compound  symmetry  system  functional  remark  result
reaction SiCl2N(C(CH3)(NCH3))(CH3)* → Me-amd* + SiCl2* on Ni/Si-terminated NiSi(010) (axes b < a < c)  -  Me-amd: N,N'-dimethylacetamidinate  rev-vdW-DF2  not checked against measurements  reaction energy (each species adsorbed separately) -0.59 eV
amorphous InGaZnO4 with a low mass density of 5.24 g cm⁻³  -  O atom (bonded to 1 In, 1 Ga and 1 Zn; 2.68 Å from the defect) at an O vacancy holding two H (charge +2; as one H on metal and a hydroxyl; the missing O was bonded to 2 Ga and 2 Zn; nearest metals Ga at 1.8 Å, Ga at 1.9 Å, Zn at 2.6 Å, Zn at 3.4 Å and Zn at 3.6 Å)  LAK on r²SCAN geometries  such values missed their lab check; a learned potential made the glass; includes a lasting rearrangement of the glass  quadrupole coupling C_Q of ¹⁷O 5.25 MHz
reaction 3 RhCp(CO)2(g) + 4 SiH3N(CH3)2(g) → Rh3Si4(s) + 3 CpH(g) + 4 CH3NCH2(g) + 6 CO(g) + 13/2 H2(g)  -  -  RPBE//rev-vdW-DF2  this method missed its lab check, putting depositions too far uphill  electronic reaction energy 3.97 eV; reaction free energy with each gas at 1 bar (200 °C) -4.75 eV; reaction free energy with each gas at 1 bar (300 °C) -6.34 eV; reaction free energy with each gas at 1 bar (400 °C) -7.93 eV
native copper oxide modeled as Cu2O(100) with 5.6 bridging OH nm⁻²  -  reaction O-H* + Ru(tmm)(CO)3 → O-Ru(CO)3(tmm·H)* (Ru(tmm)(CO)3 = tricarbonyl(trimethylenemethane)ruthenium), at a gas pressure of 10 Pa, in a 1.43 nm² simulation cell  transition-state theory on optB88-vdW//r²SCAN+rVV10  r2SCAN+rVV10 missed its lab check on sticking probabilities; with estimated vibrations  Arrhenius activation energy of the reaction from the adsorbed state (250 °C) 0.87 eV; log10 of the rate constant of the reaction from the adsorbed state in s⁻¹ (250 °C) 3.9; log10 of the reverse rate constant in s⁻¹ (250 °C) 7.0; log10 of the forward rate per site in s⁻¹, ignoring the reverse reaction (250 °C) -2.7
formation of singlet trigonal bipyramidal [CdF2(H2O)3] from singlet octahedral [CdF2(H2O)4] in aqueous solution  -  stoichiometry completed with H₂O(l)  ωB97M-V/SMD//B3LYP-D4 with 12 explicit outer waters and a learned potential's vibrations  not checked against measurements; unsure by about 10 kJ/mol  standard Gibbs energy change at 25 °C 22.0 kJ/mol
Ta substituting for Hf at the 180° domain wall on (010) in ferroelectric orthorhombic (Pca2_1) Hf0.5Zr0.5O2  -  for a defect in the +1 charge state at (0, 0, 0) of the nonpolar parent cell, one per 53 Å² of wall, cation layers alternating along c, tetragonal distortion inverted, polar layers in registry, Pbca-like wall advancing as O moves through the cation plane  r²SCAN+rVV10  not checked against measurements  barrier for the same area of wall without the defect 0.743 eV
antipolar Pbca-HfO2 with 6.25% of the host cations replaced by strontium and 3.12% of the oxygen sites left vacant to compensate  -  σ = 0, single SQS configuration, Hf30Sr2O62  r²SCAN+rVV10  -  effective coordination number of Sr 7.3; mean bond length of Sr 2.518 Å; effective coordination number of Hf 6.6; mean bond length of Hf 2.123 Å; effective coordination number of O 3.3; mean bond length of O 2.126 Å
abstraction reaction RhF6 + H → RhF5 + HF in the gas phase  -  -  PBE0-D3(BJ)//ωB97X-D3(BJ)  the same calculation in ωB97M-V missed its lab check on transition metals' reaction enthalpies  reaction enthalpy at 298 K -367.1 kJ/mol
gaseous HOCO  -  name: hydroxyformyl radical  PBE0-D3(BJ)//ωB97X-D3(BJ)  -  adiabatic ionization energy 8.09 eV
monoclinic HfO2  P21/c  N on O's site, on the 4e site with 3 Hf + 1 O neighbours at a mean 2.19 Å, in the growth that favours it most, with chemical potentials relative to the elements of -1.03 eV for N and -4.13 eV for O  r²SCAN with HSE06 band edges  an unsure finite-size correction; not checked against measurements  formation energy with Fermi level at valence band top (charge +5) -2.96 eV; formation energy with Fermi level at valence band top (charge +4) -2.78 eV
C-type Sc2O3  -  Al interstitial (Al_{i})  r²SCAN with HSE06 band edges  a lower state may be missing; such peaks were too low in GaN  emission peak if radiative (hole capture at charge 0) 3.70 eV
TiO2 (anatase, 8 f.u.) with Ti partially replaced by 1 Mg and 2 Ta  -  minimum-energy configuration among those tried, stress σ = 0, SG Cm, ideal anatase axes a ≤ b  DFT-LDA  the same calculation in r2SCAN+rVV10 missed its lab check  soft-mode frequency along a 97 cm-1; soft-mode frequency along b 129 cm-1; soft-mode frequency along c 329 cm-1; soft-mode share of the ionic permittivity along a 0.12; soft-mode share of the ionic permittivity along b 0.26; soft-mode share of the ionic permittivity along c 0.31